Within DD-RSH-CAM, neutral Vac_V in AgVF6 (C2/m) (32 atoms/cell) (remark: doubtful: the run may have ended in a false, metastable or unconverged electronic or spin state) is found to have a calculated largest energy gap near the Fermi level of 3.270 eV, a calculated occupied-unoccupied gap of 3.270 eV, a total spin moment ms of the cell of 3 μ_B and a max. atomic spin moment ms of 0.840 μ_B.
Tl3AsSeS2 (Cm) was studied in DFT-LDA, where its mh* (harmonic average over directions) equals 0.540 m0, its GH equals 11.27 GPa, its Young's modulus E in the Hill approximation equals 30.21 GPa, its highest Γ-point phonon frequency of the simulation cell equals 344.9 cm^-1, its VRH Poisson's ratio equals 0.340 and its isotropic aggregate VP equals 2.452 km s⁻¹.
Within vdW-DF3-opt1, a (11-20)-oriented surface of CoCuIn3 (P3m1) (4.4 Å thick) is found to have a calculated bandgap energy of 0.00 eV.
Within r2SCAN-L, neutral Pd_Bi in ZrPd6Bi (P4/mmm) (32 atoms/cell) is found to have a DOS within ~0.4 eV of EF of 0.418 states/eV per atom.